When a vanadium interstitial defect in diamond cubic Si (charge 0, spin 5/2, about Td symmetry, nucleus: Si with 4 Si at 2.31 to 2.35 Å, 4.8 Å from the atom with the most spin, mean of 4 alike) is calculated with PBEsol on HSE06 geometries (remark: the ground state is unsure; the isotropic part lacks core polarization), the isotropic hyperfine constant a(²⁹Si) is -3.48 MHz and the anisotropic HF interaction constant b for ²⁹Si (defined by A∥ = a + 2b) is -0.29 MHz.